DFT results

rev-vdW-DF2 predicts that SnGa₆O₁₀F₂ [No. 12] has a magnetic moment per atom of 0.00 Bohr magnetons per atom.